Simulation summary

Compound  Space group  Functional  Work function [eV]
(110)-oriented B2 iron rhodium surface  Pm-3m  r2SCAN  4.78